fluorinated monoclinic HfO2(-111), with 18.3 F per nm², reaction Hf(N2H4)2* + 4 F* → Hf vacancy + HfF4(N2H4)2(g) at a top Hf atom (originally bonded to 6 F; already out on the surface, 6.3 Å from its lattice site), in a rebuilt form of the surface, 1.31 nm² cell by ωB97M-V//r2SCAN+rVV10 (remark: not checked against measurements; the surface has many rebuilt forms, and lower ones may exist; the surface is metastable, as it has a lower form) => energy to desorb the etch product 3.61 eV
α-AlF3(01-12) with one added AlF3 unit, reaction Al(OiPr)2* + F* → AlF(OiPr)2(g) at the added Al atom (originally bonded to 5 F), 1.92 nm² cell by r2SCAN+rVV10 (remark: not checked against measurements) => energy to desorb the etch product 4.71 eV
clean NiO(100), reaction NiCl2(CO)2* + 2 H* (on O) → Ni vacancy holding 2 H + NiCl2(CO)2(g) at a top Ni atom (originally bonded to 5 O), surface area of 1.38 nm² per cell by r2SCAN+rVV10 (remark: not checked against measurements; a state may be metastable; another spin state is close in energy; electrons also move or pair) => energy to desorb the etch product 2.55 eV
(001) CuCl2, reaction Cu(OH)* + Cl* → Cu vacancy + CuCl(OH)(g) at a top Cu atom (originally bonded to 4 Cl), surface area of 1.67 nm² per cell by rev-vdW-DF2//r2SCAN+rVV10 (remark: not checked against measurements; a lower magnetic state may exist; its electronic state is in doubt) => energy to desorb the etch product 3.01 eV
LaCl3(10-10), reaction La(HCOO)2* + Cl* → La vacancy + LaCl(HCOO)2(g) at a top La atom (originally bonded to 8 Cl), 1.96 nm² cell by rev-vdW-DF2//r2SCAN+rVV10 (remark: not checked against measurements) => energy to desorb the etch product 4.51 eV
(110) ZnF2, reaction Zn(tfac)2* → Zn vacancy + Zn(tfac)2(g) (tfac = trifluoroacetylacetonate) at a top Zn atom (originally bonded to 5 F), surface area of 1.65 nm² per cell by ωB97M-V//r2SCAN+rVV10 (remark: not checked against measurements; a state may be metastable) => energy to desorb the etch product 2.95 eV
surface-fluorinated rutile-type SnO2(110) with an areal F density of 9.3 nm⁻², reaction Sn(tfac)4* → Sn vacancy + Sn(tfac)4(g) (tfac = trifluoroacetylacetonate) at a top Sn atom (originally bonded to 5 O and 1 F), surface area of 1.29 nm² per cell by r2SCAN+rVV10 (remark: not checked against measurements; a state may be metastable; crowded by its periodic images; sensitive to the slab's thickness; the last uptake includes an O atom's return to its site) => energy to desorb the etch product 2.49 eV
β-Ga2O3(010) slab with a fluorinated surface holding 11.6 F per nm², reaction Ga(CF3COO)3* → Ga vacancy + Ga(CF3COO)3(g) at a top Ga atom (originally bonded to 3 F and 2 O), surface area of 1.37 nm² per cell by ωB97M-V//r2SCAN+rVV10 (remark: not checked against measurements; a state may be metastable; the surface is metastable, as it has a lower form) => energy to desorb the etch product 5.65 eV
(111) BaF2, reaction BaI2* → Ba vacancy + BaI2(g) at a top Ba atom (originally bonded to 7 F), surface area of 1.48 nm² per cell by ωB97M-V//r2SCAN+rVV10 (remark: not checked against measurements; a state may be metastable) => energy to desorb the etch product 6.07 eV
beta-ZrF4 (-111), reaction Zr(OCH3)3* + F* → Zr vacancy + ZrF(OCH3)3(g) at a top Zr atom (originally bonded to 6 F), surface area of 1.80 nm² per cell by RPBE//r2SCAN+rVV10 (remark: not checked against measurements; a state may be metastable) => energy to desorb the etch product 0.26 eV
GaF3 (01-12) facet at its site of sixfold coordination, reaction Ga(Me2amd)2* + F* → Ga vacancy + GaF(Me2amd)2(g) (Me2amd = N,N'-dimethylacetamidinate) at a top Ga atom (originally bonded to 6 F), surface area of 2.01 nm² per cell by ωB97M-V//r2SCAN+rVV10 (remark: not checked against measurements; a state may be metastable) => energy to desorb the etch product 5.25 eV
MnCl2(10-14), reaction MnBr* + Cl* → Mn vacancy + MnClBr(g) at a top Mn atom (originally bonded to 5 Cl), 1.58 nm² cell by HSE06-D3(BJ)//r2SCAN+rVV10 (remark: not checked against measurements) => energy to desorb the etch product 3.06 eV